Crystal, System, Theory, Remark, Result
gaseous Ni(MeCp), name: (methylcyclopentadienyl)nickel, ωB97M-V//ωB97X-D3(BJ), not checked against measurements, vertical electron affinity 0.51 eV
MgCp2 adsorbed on bare Ir(111), "intact molecule, surface coverage 0.98 nm^-2", rev-vdW-DF2, "the same calculation in r2SCAN+rVV10 missed its lab check; partly dissociated, with a bond stretched by over 18%", adsorption energy (negative if bound) -1.83 eV
unsupported (101) nanosheet comprising 3 cationic layers of t-ZrO2 (P42/nmc), "Miller indices referred to a 3.6 × 3.6 × 5.2 Å cell, clean surface", HSE06 on r2SCAN+rVV10 geometries, not checked against measurements; the k-mesh can miss a band edge, ionisation energy (mean of both faces) 7.84 eV; electron affinity (mean of both faces) 2.47 eV; calculated band gap (counting any surface states) 5.37 eV
the gas-phase dissociative ionization e⁻ + WPhF5 → WF5⁺ + Ph + 2 e⁻, -, r2SCAN-D4//ωB97X-D3(BJ), not checked against measurements, thermochemical threshold energy at 0 K 11.34 eV
the reaction Mo(CH2CHCH2)Cp(CO)2* → Mo(CH2CHCH)Cp(CO)2* + H* on Mo(110) precovered with 2.9 CH2CHCH2 per nm², 1.75 nm² cell, harmonic transition-state theory on r2SCAN+rVV10//rev-vdW-DF2, "the same calculation in rev-vdW-DF2 missed its lab check on clean surfaces' barriers; the layer rearranges into a higher form than its reference, and a lower one may exist; an adsorbed state may be short-lived; the search may have missed a lower arrangement of the layer; only an estimate, as no saddle converged; may be too fast, as any rise to the separated fragments isn't counted", log10 of the forward rate constant in s⁻¹ (200 °C) 11.1; log10 of the forward rate constant in s⁻¹ (300 °C) 11.5; log10 of the forward rate constant in s⁻¹ (400 °C) 11.7
otherwise H-saturated Si(110) surface, "band of the rock of SiH3 bonded to Si (mixed with the rock of SiH2 bonded to two Si; 2 modes per cell) at the reacting site before the step Si2H5* → SiH* + SiH4(g) (at two bonded surface atoms (Si-Si2H5 and Si-H)), cell area 1.3 nm²", PBEsol, -, harmonic wavenumber (intensity-weighted mean) 477 cm-1
amorphous oxide of In and Zn in the atomic ratio 1:1, "O atom (bonded to 3 In and 1 Zn; to 2 In and 1 Zn without the defect; 3.59 Å from the defect) at an O vacancy (charge 0; the missing O was bonded to 3 In and 1 Zn; nearest metals In at 2.0 Å, In at 2.4 Å, Zn at 2.6 Å, In at 2.8 Å and Zn at 3.4 Å)", r2SCAN, such values missed their lab check; a learned potential made the glass, quadrupole coupling C_Q of ¹⁷O 3.42 MHz; field-gradient asymmetry η 0.53
α-cristobalite SiO2(101) with 4.9 single silanols per nm², "etch step (*O)3Si(OH) + H2O(g) → (*O)2Si(OH)2 + *OH (H2O breaking the Si-O back bond, with a neighbouring group of the surface as the proton's relay), 1.63 nm² cell", transition-state theory on rev-vdW-DF2//r2SCAN+rVV10, r2SCAN+rVV10 missed its lab check on barriers; a higher saddle may lie on the way; a lower path may exist, "log10 of the rate of crossing the barrier in s⁻¹ (from the gas at 1 Torr, per free site, 25 °C) -25.1; log10 of the rate of crossing the barrier in s⁻¹ (from the gas at 1 Torr, per free site, 250 °C) -13.9; log10 of the rate of crossing the barrier in s⁻¹ (from the gas at 1 Torr, per free site, 600 °C) -7.8; log10 of the rate constant of crossing the barrier in s⁻¹ (from the adsorbed state, 25 °C) -24.7; log10 of the rate constant of crossing the barrier in s⁻¹ (from the adsorbed state, 250 °C) -9.0; log10 of the rate constant of crossing the barrier in s⁻¹ (from the adsorbed state, 600 °C) -0.8"
inward diffusion of O at the Rh(111) surface, "1.8 O atoms/nm², from its most stable site up to 2.15 Å deep to that 2.15 to 4.3 Å deep", RPBE on rescaled rev-vdW-DF2 geometries, -, overall barrier (without zero-point energy) 2.04 eV
AlCl3 adsorbed on bare monoclinic WO3(001), "coverage 0.92 per nm², intact", RPBE-D3//r2SCAN+rVV10, "not checked against measurements; counts from the monomer, though the vapour can be largely dimers", adsorption energy (negative if bound) -1.37 eV
amorphous oxide of In and Zn in the atomic ratio 1:5, "In atom (bonded to 5 O at 2.04 to 2.60 Å), melt-quench model no. 1, without defects", LAK on r2SCAN geometries, "such values missed their lab check, which had only other elements; a learned potential made the glass", quadrupole coupling C_Q of ¹¹⁵In 282 MHz
SiClOH on Si-terminated Mo3Si(110), -, rev-vdW-DF2, -, shortest bond from adsorbate O to surface Mo 2.30 Å; shortest bond from adsorbate Si to surface Si 2.37 Å; shortest bond from adsorbate Si to surface Mo 2.46 Å; O-H bond length within the adsorbate 0.98 Å; O-Si bond length within the adsorbate 1.75 Å; Si-Cl bond length within the adsorbate 2.08 Å
amorphous In-Ga-Zn-O (In:Ga:Zn = 2:1:2), "O atom (bonded to 1 Ga and 2 Zn; to 2 Ga and 1 Zn without the defect; 2.90 Å from the defect) at an O vacancy holding one H (charge +1; as H on metal; the missing O was bonded to 1 In and 2 Ga; nearest metals Ga at 2.1 Å, Ga at 2.4 Å, In at 2.7 Å, Zn at 3.2 Å and Zn at 3.2 Å)", HSE06 on r2SCAN geometries, such values missed their lab check; a learned potential made the glass, quadrupole coupling C_Q of ¹⁷O 4.62 MHz
Pb solute at the Σ5(310)[001] STGB in fcc Cu, one solute per 0.81 nm² of boundary area, PBEsol, only its sign in r2SCAN was checked against measurements, Rice-Wang change in the work of separation per solute atom (negative if embrittling) (solute left where the cleavage finds it) -0.91 eV
isolated system of one neutral phosphorus atom and one neutral chlorine atom, minimum-energy electronic state among those found, scalar-relativistic r2SCAN, -, highest occupied orbital energy (1.6 Å apart) -4.85 eV; highest occupied orbital energy (1.8 Å apart) -5.44 eV
an O vacancy in amorphous InGaZnO4 of low density (5.53 g/cm³), 168-atom sample no. 8, DD-PBE0, a learned potential made the glass; not checked against measurements, long-range migration barrier from the deepest site (charge +2) 1.25 eV
bare Ru(0001), "bis(ethylcyclopentadienyl)ruthenium adsorbed on a full inhibitor layer of trichloro(propyl)silane (bound by Si(nPr)Cl3 → SiC3H7Cl* + 2 Cl*; 1.3 per nm²), less one molecule per cell,, 1.57 nm² cell", transition-state theory on rev-vdW-DF2//r2SCAN+rVV10, not checked against measurements; with estimated vibrations, Arrhenius activation energy of molecular desorption (250 °C) 2.63 eV; log10 of the rate constant of molecular desorption in s⁻¹ (150 °C) -12.9; log10 of the rate constant of molecular desorption in s⁻¹ (250 °C) -6.8; log10 of the rate constant of molecular desorption in s⁻¹ (350 °C) -2.8
dissociation of SiH3N(C(CH3)(NCH(CH3)2))(CH(CH3)2)* into iPr-amd* and SiH3* on Ni-terminated δ-Ni2Si(100) (b < a < c setting), "iPr-amd: N,N'-diisopropylacetamidinate", harmonic transition-state theory on optB88-vdW//rev-vdW-DF2, the same calculation in rev-vdW-DF2 missed its lab check on barriers; it probably has a faster way to split, "log10 of the forward rate constant in s⁻¹ (200 °C) 1.0; log10 of the forward rate constant in s⁻¹ (300 °C) 3.0; log10 of the forward rate constant in s⁻¹ (400 °C) 4.4; log10 of the backward rate constant in s⁻¹ (300 °C, per site at unit coverages) -1.4; log10 of the reaction probability per collision from the gas (300 °C) 0.0"
TiBr4 adsorbed on a free monolayer of MoS2, "coverage 0.72 per nm², intact", r2SCAN+rVV10, -, deformation energy of the surface 0.00 eV; deformation energy of the adsorbate 0.00 eV; interaction energy of the deformed adsorbate and surface -0.47 eV; nonlocal dispersion term of the adsorption energy -0.37 eV; zero-point energy change on adsorption 0.01 eV; highest harmonic wavenumber of the adsorbate 394 cm-1
halite-type AlN with scandium replacing 45.8% of the host cations, "stress-free, Al26Sc22N48 SQS supercell, one configuration", HSE06 on r2SCAN+rVV10 geometries, this method missed its lab check, calculated band gap (counting any defect levels) 2.10 eV
amorphous In-Ga-Zn-O (In:Ga:Zn = 2:2:1), "O atom (bonded to 1 Ga and 2 Zn; 2.49 Å from the defect) at interstitial H (charge -1; as H on metal; nearest metals Ga at 1.7 Å, Zn at 1.8 Å, Zn at 2.7 Å, Ga at 3.0 Å and Ga at 3.1 Å)", r2SCAN, "not checked against measurements; a learned potential made the glass; usually not the lowest form at this charge; without the cell's charged background, about 0.2 eV higher per unit of positive charge; with the core hole its sign may differ", initial-state O 1s binding-energy shift (relative to its element's mean in the defect-free film) -0.57 eV; initial-state O 1s binding-energy shift (relative to the same atom without the defect) 0.00 eV
glassy Ta2O5, "reaction Ta-O + HF → Ta-F + H-O of one molecule with one Ta-O bond, for one representative 2.07 Å Ta–O bond, attacked Ta coordinated by 6 O, leaving O by 3 Ta, at 106° and 106° to the breaking bond", transition-state theory on r2SCAN+rVV10, not checked against measurements; a learned potential made the glass; other bonds change too; the attacked bond doesn't fully break; a higher saddle may lie on the way; no tunnelling or back reaction, "log10 of the prefactor in s⁻¹ (including the zero-point term, 25 °C) 14.1; log10 of the prefactor in s⁻¹ (including the zero-point term, 400 °C) 13.2; log10 of the prefactor in s⁻¹ (including the zero-point term, 900 °C) 13.0"
"wurtzite AlN alloyed with Zn and Zr at 4.17% and 4.17% of the cation sites, respectively", "fully relaxed, single Al44Zn2Zr2N48 SQS, single domain", HSE06, the same calculation in r2SCAN+rVV10 missed its lab check, "piezoelectric constant d33 6.6 pm/V; piezoelectric constant d31 -2.6 pm/V; piezoelectric constant d15 -2.8 pm/V; piezoelectric constant d33,f of a clamped film (along c) 4.85 pm/V"
"the aqueous conversion of [WO2(C2H4NO2)(C2H5NO2)(OH)] (distorted octahedral, singlet, ligand bound by 1 amine N and 2 carboxyl O, protonated at amine N) to [WO2(C2H4NO2)2] (octahedral, singlet, ligand bound by 2 amine N and 2 carboxyl O)", "balanced by liquid water; ligand, in any protonation state: glycinate", r2SCAN-D4/SMD//B3LYP-D4 with no outer waters, not checked against measurements, standard Gibbs energy change at 25 °C 15.7 kJ/mol